crystal; symmetry; case; method; remark; result
Ti2N2O; Cmc21; -; PBEsol; doubtful; hole mass (harmonic mean over directions) 2.008 m_e
Al4Se3S; P3m1; -; PBE+D3(BJ); -; "hole mass (harmonic mean over directions) 0.463 m_e; shear modulus (Hill average) 18.71 GPa; Young's modulus (Hill average) 46.86 GPa; elastic constant C11 96.95 GPa; elastic constant C12 25.91 GPa"
VNa3As2Cl2; Fmm2; at 1 GPa; SCAN; -; hole mass (harmonic mean over directions) 0.486 m_e
Ga2SiO5; Pnma; -; PBE; -; hole mass (harmonic mean over directions) 3.084 m_e